Simulation summary

MgBi2Te4, sheet by PBEsol -> valence band maximum below the vacuum level 5.3 eV
Be3ZnCd2Se3Te3 in P31m by MACE-MPA-0 (machine-learned potential) -> cell volume per atom 25 Å3/atom
CaRu2BSi2 in P4/mmm by HSE06 -> density of states within about 0.4 eV of the Fermi energy 0.240 states/eV per atom
Ca2MnI6, sheet by r2SCAN+rVV10 -> valence band maximum below the vacuum level 6.5 eV
TiAl in P3m1 by r2SCAN-L -> density of states within about 0.4 eV of the Fermi energy 0.875 states/eV per atom
Mg2Ru2P in P4/mbm, (1 0 0) slab, 12.0 Å thick layer by LDA -> density of states within about 0.2 eV of the Fermi energy 0.459 states/eV per atom
Nb6SnS8 in P-3, I substitutional on S (I_S) (6-fold site), substituted fraction x = 1/16 by optB86b-vdW -> density of states within about 0.4 eV of the Fermi energy 0.345 states/eV per atom
Ti3NbFe2 in P4/mmm, (1 1 0) slab, 6.2 Å thick layer by HSE06 (remark: doubtful: it includes the strain energy of another functional's geometry) -> surface energy per unit area 2.7 J/m²
MnCoZn2 in I4/mmm, (1 0 0) slab, 3.6 Å thick layer by PBEsol+SOC -> total magnetic moment per atom 1.2 μ_B/atom
Fe5SbAs3 in Imm2 by HSE06 (remark: doubtful: it includes the strain energy of another functional's geometry) -> excess enthalpy over a mechanical mixture of Imm2 Fe5Sb4 and Imm2 Fe5As4 29.59 meV/atom
YAl6 in P4/nbm, neutral Y self-interstitial (Y_i), 28-atom supercell by r2SCAN -> density of states within about 0.4 eV of the Fermi energy 0.360 states/eV per atom
Y2PdAuAl4 in Amm2, neutral Y-on-Al antisite defect (Y_Al) (5-fold site), 32-atom supercell by TPSS -> density of states within about 0.4 eV of the Fermi energy 0.388 states/eV per atom